{"compound": "reaction HfH(cyclo[CCHCHCHCH])Cp(NH)Cl* → HfH(cyclo[CCHCHCHCH])(NH)Cl* + (Cp)* on Hf/N-terminated HfN(100)", "method": "harmonic transition-state theory on optB88-vdW//rev-vdW-DF2", "remark": "the same calculation in rev-vdW-DF2 missed its lab check on barriers", "log10 k_fwd (s⁻¹) at 200 °C": -2.4, "log10 k_fwd (s⁻¹) at 300 °C": 0.3, "log10 k_fwd (s⁻¹) at 400 °C": 2.2, "base-10 logarithm of the per-site reverse rate constant in s⁻¹ at 300 °C and unit coverages": -1.4}
{"compound": "Si vacancy near the interface of HfO2/SiO2 on (110)-oriented Si", "system": "0.6 Å into the Si from interface 4, the lower (110) face of Si against SiO2, at a site bonded to 1 O + 3 Si", "method": "HSE06", "remark": "one site in one model; one charge is only metastable; the defect moves or rebonds away from this site; includes a wider rearrangement of the stack; this method missed its lab check; includes rebonding", "vertical CTL (-1 → 0) referenced to the Si VBM [eV]": 0.65, "lattice relaxation energy following the vertical -1 → 0 transition [eV]": 1.21, "offset ΔQ of the potential energy minima in the configuration coordinate diagram, 0/-1 [amu^½ Å]": 29.7}
{"compound": "hexagonal tantalum diboride", "space_group": "P6/mmm, #191", "system": "interstitial Cl (Cl_{i}), lowest-energy site, Cl coordinated by 1 B, relative to gas-phase Cl2", "method": "r2SCAN+rVV10 on rescaled r2SCAN geometries", "remark": "not checked against measurements; the real crystal is probably full of vacancies, unlike this ideal one; the small cell strains the interstitial, raising its energy", "dissolution energy neglecting zero-point vibrations [eV]": 11.04, "heat of solution with the ZPE correction calculated in r2SCAN [eV]": 11.11}
{"compound": "GB diffusion of Cl in fcc Rh, Σ9 (221)[1-10] symmetric tilt boundary", "method": "GGA-PBEsol", "remark": "the same calculation in r2SCAN missed its lab check", "migration energy of the Cl–vacancy pair on Rh sites along [1-10] [eV]": 1.38, "migration energy of the Cl–vacancy pair on Rh sites along [11-4] [eV]": 1.56, "diffusion barrier of the Cl interstitial or interstitialcy along [1-10] [eV]": 0.61, "diffusion barrier of the Cl interstitial or interstitialcy along [11-4] [eV]": 2.78}
{"compound": "MgO", "space_group": "Fm-3m", "system": "Ga on Mg's site next to N on O's site, charge -1, spin 1/2, about C4v symmetry, nucleus: Mg with 6 O at 1.97 to 2.12 Å, 4.46 Å from the atom with the most spin", "method": "r2SCAN on HSE06 geometries", "remark": "this charge is never the stable one; the isotropic part lacks core polarization", "²⁵Mg isotropic hyperfine coupling constant [MHz]": -9.89, "anisotropic ²⁵Mg hyperfine coupling constant b (A∥ = a + 2b) [MHz]": -0.43}
{"compound": "amorphous InGaZnO4 with 6.9 OH per nm²", "system": "gain peak (mostly the O-H stretch of OH bonded to Ga) in the infrared difference spectrum (after less before, reacting groups only, field normal to the surface, 20 cm-1 line width) of the step O-H* + SiMe3(NMe2) → O-SiMe3* + HNMe2, 1.2 nm² cell", "method": "r2SCAN+rVV10", "remark": "such values missed their lab check in r2SCAN+rVV10; one small patch, and a learned potential made the glass; the product may have lower forms", "harmonic frequency [cm⁻¹]": 3793}
{"compound": "clean Ir(111) surface", "system": "band of the Ir-O stretch of O bonded to Ir and Ru (2 modes per cell) at the reacting site after the step RuO4 → RuO3* + O*, A_cell = 1.0 nm²", "method": "r2SCAN+rVV10", "remark": "the product may have lower forms", "average bond length for the stretching mode [Å]": 1.999, "Cartesian force constant of the bonded pair projected onto the bond axis [eV/Å²]": 9.5}
{"compound": "intermediate in the aqueous cleavage of the Si-O bond of Si(CF3)(OH)2-OSiH3 (a cluster model of a low-k film or a silane's monolayer) by F⁻", "system": "3 further explicit waters, etchant at 1 mol/L, associative path; at this point: adduct", "method": "ωB97M-V/SMD//B3LYP-D4", "Wiberg bond order between the central Si and the leaving O": 0.64, "net atomic charge of the silicon centre from intrinsic atomic orbitals [e]": 1.78, "net atomic charge of the leaving O from IAO population analysis [e]": -1.03, "Si–F Wiberg index for the newly created bond": 0.47}
{"compound": "SiH2Cl2 adsorbed on Ru/Si-terminated CsCl-type RuSi(110) precovered with 3.1 PF3 per nm²", "system": "lateral cell area: 0.97 nm²", "method": "r2SCAN+rVV10//rev-vdW-DF2", "remark": "the same calculation in rev-vdW-DF2 missed its lab check on clean surfaces; it may split as it lands; an adsorbed state may be short-lived", "E_ads − E_ads(clean surface), positive if weaker [eV]": 0.48}
{"compound": "single Ru atom adsorbed at the B step edge (triangular microfacet) of Re(0001)", "method": "transition-state theory on PBEsol with r2SCAN+rVV10's prefactor", "remark": "the same calculation in r2SCAN+rVV10 missed its lab check on barriers", "k_edge per path for hopping along the step foot (T = 25 °C) [s⁻¹]": 200, "k_edge per path for hopping along the step foot (T = 100 °C) [s⁻¹]": 20000, "k_edge per path for hopping along the step foot (T = 250 °C) [s⁻¹]": 3.6e+06, "k_edge per path for hopping along the step foot (T = 400 °C) [s⁻¹]": 6.5e+07}
{"compound": "a single Au adatom on bare monoclinic ZrO2(-111)", "method": "r2SCAN+rVV10", "d_TS(ad–O), shortest, lowest-barrier hop [Å]": 2.46, "saddle-point height over the outermost atom of the clean surface, lowest-energy hopping path [Å]": 1.35, "net atomic charge from Bader analysis at the saddle of the easiest hop [e]": -0.06, "adatom spin moment magnitude (Hirshfeld) at the lowest-barrier hopping saddle point [μB]": 0.72}
{"compound": "cubic SrTiO3 (Pm-3m) with Si on 3.7% of the Ti sites (6.2×10²⁰ cm⁻³)", "system": "periodic array of neutral dopants, at the undoped r2SCAN lattice, no spin-orbit coupling", "method": "LAK on r2SCAN geometries", "remark": "not checked against measurements", "doping-induced valence band edge shift (aligned at the host cores) [eV]": 0.042, "band-unfolding weight of the VBM state [%]": 98, "silicon character of the valence band edge [%]": 0.0, "doping-induced conduction band edge shift (aligned at the host cores) [eV]": 0.015, "fraction of spectral weight preserved at the conduction band edge [%]": 94, "Si-projected weight of the conduction-band edge [%]": 0.0}
{"compound": "exchange reaction MoF6(g) + In(CH3)3(g) → Mo(CH3)F5(g) + In(CH3)2F(g)", "method": "PBE0-D3(BJ)//ωB97X-D3(BJ) (ωB97X-V for some structures)", "remark": "not checked against measurements", "singlet TS enthalpy relative to isolated reactants (T = 298 K) [kJ/mol]": 29.9}
{"compound": "I loss from adsorbed SiH2I2 to give SiH2I* and I* on the Ni/Si termination of NiSi(111) after preadsorption of 2.6 PF3/nm²", "system": "lateral cell area: 1.16 nm²", "method": "harmonic transition-state theory on rev-vdW-DF2", "remark": "this method missed its lab check on clean surfaces' barriers; the layer rearranges into a higher form than its reference, and a lower one may exist; any barrier to entering the layer is left out", "log10 of the reactive sticking coefficient at 300 °C, neglecting site blocking by the layer": -4.7}
{"compound": "V-doped Ge (Fd-3m, 6.8×10²⁰ cm⁻³, 1.56 at.% substitutional V)", "system": "periodic neutral impurities, r2SCAN lattice of the undoped host, spin-orbit coupling neglected, conduction band minimum taken at the L point", "method": "r²SCAN", "remark": "not checked against measurements", "energy of the VBM above the Fermi level for the undoped host at the same hole concentration, assuming rigid bands [eV]": 0.328, "D(E_F) for rigid bands of the pure host at matched hole density [per eV per cm³]": 3.4e+21}
{"compound": "elementary step HCOOH* → HCOO* + H* on Ru(0001) precovered with 1.9 cyclopentadienyl groups per nm²", "system": "lateral cell area: 1.59 nm²", "method": "RPBE//rev-vdW-DF2", "E_a from the adsorbed reactant [eV]": 0.17, "reverse activation energy relative to the separately adsorbed products [eV]": 1.29}
{"compound": "monoclinic HfO2", "space_group": "P21/c", "system": "S on O's site next to Ti on Hf's site, charge -2, spin 1, on the O site with 3 Hf at a mean 2.08 Å, about C1 symmetry, nucleus: O with 2 Hf at 1.99 to 2.03 Å and 1 Ti at 2.19 Å, 2.19 Å from the atom with the most spin", "method": "HSE06", "¹⁷O principal hyperfine coupling constant (smallest in magnitude) [MHz]": 0.99, "¹⁷O principal hyperfine coupling constant (middle by magnitude) [MHz]": 2.29, "¹⁷O principal hyperfine coupling constant (largest in magnitude) [MHz]": 2.96, "A_iso^core(¹⁷O) [MHz]": 0.00}
{"compound": "InAlP2 (P-4m2) with Si on 3.12% of the In sites (3.4×10²⁰ cm⁻³)", "system": "ordered alloy, periodic array of neutral dopants, at the undoped r2SCAN lattice, no spin-orbit coupling", "method": "r²SCAN", "remark": "not checked against measurements", "ratio of doped to pristine band group velocity at the Fermi level, with supercell folding corrected for": 0.96, "unfolded spectral weight at the Fermi level [%]": 79, "Si-projected weight of the band at E_F [%]": 6.8, "pre-doping band weight on the replaced atom at E_F [%]": 1.4}
{"compound": "bilayer WSSe with the S–S interface (Se–W–S/S–W–Se) and AbA BcB stacking", "system": "under a normal load of 1 GPa, stacking sequence read from the bottom, uppercase = anion", "method": "optB86b-vdW", "remark": "not checked against measurements", "E_v vs. top-surface vacuum level [eV]": -4.668, "E_C − E_vac,top [eV]": -3.632}
{"compound": "Ti36Al24C40 (amorphous)", "system": "generated by the melt-quench method, ionic motion neglected", "method": "LDA + Kubo-Greenwood on PBEsol geometries", "remark": "the same calculation in r2SCAN missed its lab check on glasses; some light atoms bonded to each other; not fully relaxed; a learned potential made the glass", "ρ_res [μΩ cm]": 246}
{"compound": "initially bare tetragonal SrTiO3(001), SrO-ended, after adsorbing 9.9 HCl per nm²", "system": "removal of one surface atom as SrCl2(g), 1.21 nm² cell", "method": "r2SCAN+rVV10", "remark": "not checked against measurements; a rebuilt layer, which a real surface needn't reach; an upper bound", "E_rem, lowest value among the sites found, any ligands sourced from the surface [eV]": 3.43}
{"compound": "RuCl2(CO)3 adsorbed on Al-terminated RuAl(100) precovered with 5.6 CH3 per nm²", "system": "1.07 nm² cell", "method": "RPBE//rev-vdW-DF2", "remark": "the same calculation in rev-vdW-DF2 missed its lab check on clean surfaces; the layer rearranges into a higher form than its reference, and a lower one may exist", "adsorption energy, with more negative values meaning stronger binding [eV]": -0.44}
{"compound": "layer of adsorbed AlCl on aluminum-terminated Ni2Al3 (10-11)", "system": "lateral cell area: 1.21 nm²", "method": "rev-vdW-DF2", "work function Φ at 0.8 nm⁻² [eV]": 4.76, "mean Bader charge per adsorbate at 0.8 per nm² [e]": -0.21, "work function Φ at 5.8 nm⁻² [eV]": 5.22, "mean Bader charge per adsorbate at 5.8 per nm² [e]": -0.26, "work function Φ at 8.3 nm⁻² [eV]": 5.08, "mean Bader charge per adsorbate at 8.3 per nm² [e]": -0.19}
{"compound": "amorphous indium zinc oxide with an atomic In:Zn ratio of 1:2", "system": "O atom (bonded to 2 In and 2 Zn; 3.99 Å from the defect) at interstitial H (charge +1; as a hydroxyl; nearest metals Zn at 2.5 Å, Zn at 2.5 Å, Zn at 2.7 Å, Zn at 2.7 Å and In at 2.8 Å)", "method": "r²SCAN", "remark": "such values missed their lab check; a learned potential made the glass", "¹⁷O quadrupole coupling constant (C_Q) [MHz]": 2.50, "electric field gradient asymmetry parameter": 0.64}
{"compound": "alpha-quartz silicon dioxide", "system": "B-P pair (BSi–PSi), N↑ − N↓ equivalent to 1 μB at q = -1 and 0 μB at q = -2, higher-lying local minimum at q = -1", "method": "HISS + one-dimensional multiphonon theory with HSE06 coupling", "remark": "one charge is never the lowest (negative U); the pair isn't bound at some charges; one vibration describes it poorly; the repulsion is overstated; such values missed their lab check badly, and real capture can be far faster", "direct nonradiative multiphonon electron capture cross section at T = 300 K, initial charge state -1 [cm²]": 1.8e-20}
{"compound": "rutile TiO2", "space_group": "P42/mnm", "system": "vacancy of O, net spin 1 μB at charge +1 and 2 μB at charge 0", "method": "HSE06 + one-dimensional multiphonon theory", "remark": "depends on the cell's size; from an extrapolated curve; other routes probably dominate; such values missed their lab check badly, and real capture can be far faster", "direct nonradiative multiphonon electron capture cross section at T = 300 K, initial charge state +1 [cm²]": 2e-16, "direct nonradiative multiphonon electron capture cross section at T = 150 K, initial charge state +1 [cm²]": 6.8e-17, "direct nonradiative multiphonon electron capture cross section at T = 450 K, initial charge state +1 [cm²]": 3.6e-16, "electron trapping coefficient at 300 K via direct multiphonon emission, trap charge state +1 prior to capture [cm³/s]": 2.4e-09, "activation energy of the electron capture cross-section near 300 K, charge state +1 [eV]": 0.04}
{"compound": "WC", "space_group": "P-6m2", "system": "WC-type structure, under a constant hydrostatic tension of 2 GPa, in tension along [2-1-10], other stresses relaxed, stress and strain counted from the hydrostatic state", "method": "GGA-PBEsol", "Cauchy stress at 30% tensile strain [GPa]": 60.6}
{"compound": "cubic AlMo3", "space_group": "Pm-3n, #223", "system": "vacancy-mediated Zn diffusion, replacing molybdenum, with a molybdenum-site vacancy as its partner", "method": "r²SCAN", "Bader atomic charge of zinc in the transition-state configuration [e]": -0.43, "m_Zn at the TS [μB]": 0, "relaxation volume at the saddle point [Å³]": -0.8, "shortest Zn-Al interatomic distance at the saddle point [Å]": 2.56, "shortest Zn-Mo interatomic distance at the saddle point [Å]": 2.56}
{"compound": "A-lanthanum(III) oxide", "system": "Ge-vacancy pair (GeLa–VLa), charge -1, spin 1/2, about C1 symmetry, nucleus: O with 5 La at 2.59 to 2.88 Å and 3 O at 2.66 to 2.97 Å, with the most spin", "method": "HSE06", "remark": "this charge is never the stable one", "p-orbital spin population in the atom's PAW sphere [electrons]": 0.676}
{"compound": "Ga diffusion along the coincidence-site-lattice interface between Ru(0001) and Ti-terminated TiN(111)", "system": "16:13 heterointerface supercell, azimuthal angle 13.9°, misfit strain of 0.3% and 0.3% accommodated in TiN", "method": "GGA-PBEsol", "remark": "the same calculation in r2SCAN missed its lab check; an idealized interface", "migration energy of the Ga–vacancy pair on Ru sites along [2-1-10] [eV]": 2.26, "migration energy of the Ga–vacancy pair on Ru sites along [01-10] [eV]": 2.26}
{"compound": "Si–O bond cleavage in water of the SiON model cluster Si(NH2)(OH)2–OSiH3 by HF with added HCl", "system": "with 3 extra water molecules treated explicitly, 1 mol L⁻¹ preassembled etchant, via an associative pathway", "method": "ωB97M-V/SMD//B3LYP-D4", "remark": "this method missed its lab check", "ΔG(separated reactants → product complex) at 25 °C [kJ/mol]": -37.6}
{"compound": "amorphous Al2O3 with 7.2 OH per nm²", "system": "S atom (bonded to H and C, and to Al of the surface) of intact adsorbed HexSH, coverage 0.45 per nm²", "method": "r2SCAN+rVV10", "remark": "one small patch, and a learned potential made the glass; the surface is metastable, as it has a lower form", "S–H bond length [Å]": 1.35, "S–C bond length [Å]": 1.82, "S–Al(surf) bond length [Å]": 2.57, "Δz above the uppermost heavy atom of the adsorbate-free surface [Å]": 0.4}